First-principles data

rev-vdW-DF2//r2SCAN+rVV10 predicts that the reaction C2H5S2* → C2H4S + S* + H* at a full inhibitor layer of 1,2-ethanedithiol (bound by ethanedithiol → C2H5S2* + ½ H2; 3.4 per nm²) on bare TiN(100) (1.78 nm² cell) (remark: r2SCAN+rVV10 missed its lab check on layers' densities and losses) has a reaction barrier of 2.25 eV, a reaction energy excluding product desorption of 1.60 eV, a ΔE_r (gaseous product desorbed) of 2.53 eV and a byproduct desorption energy, E_des of 0.92 eV.
transition-state theory on ωB97M-V//r2SCAN+rVV10 gives the reaction HfCl4 → HfCl3* + Cl* at a full inhibitor layer of pinacolborane (bound by HBpin + H* → BC6H12O2* + H2; 3.3 per nm²) on a-HfO₂ (6.7 OH/nm²) (at a gas pressure of 10 Pa, in a 1.19 nm² simulation cell) (remark: not checked against measurements; from a constrained structure, not a true saddle; one patch of a glass that a learned potential made; the final products' energy is unknown; the top may be a constrained point on the way into the layer; with estimated vibrations) a log10 of the site-normalized net reaction rate in s⁻¹ at 150 °C, with competing channels neglected of -33.5, a log10 of the site-normalized net reaction rate in s⁻¹ at 250 °C, with competing channels neglected of -27.4 and a log10 of the site-normalized net reaction rate in s⁻¹ at 350 °C, with competing channels neglected of -23.1.
transition-state theory on HSE06-D3(BJ)//r2SCAN+rVV10 gives the reaction Mo(CO)6 → Mo(CO)5* + CO on (101)-oriented α-cristobalite SiO₂ with surface Si–H species at an areal density of 4.9 nm⁻² (at a gas pressure of 10 Pa, in a 1.63 nm² simulation cell) (remark: r2SCAN+rVV10 missed its lab check on sticking probabilities; a lower path may exist; the saddle may be that of another motion) a log10 of the site-normalized net reaction rate in s⁻¹ at 150 °C, with competing channels neglected of -12.3, a log10 of the site-normalized net reaction rate in s⁻¹ at 250 °C, with competing channels neglected of -9.8, a log10 of the site-normalized net reaction rate in s⁻¹ at 350 °C, with competing channels neglected of -8.1 and a log10 of the site-normalized net reaction rate in s⁻¹ at 450 °C, with competing channels neglected of -6.8.
transition-state theory on optB88-vdW//r2SCAN+rVV10 gives tetrakis(dimethylamido)hafnium adsorbed on a full inhibitor layer of butyltrihydroxysilane (bound by Si(nBu)(OH)3 → SiC4H11O3* + ½ H2; 5.4 per nm²) on bare W(110) (1.48 nm² cell) (remark: not checked against measurements; with estimated vibrations) a log10 of the molecular desorption rate constant in s⁻¹ at 150 °C of 11.2 and a log10 of the molecular desorption rate constant in s⁻¹ at 250 °C of 12.7.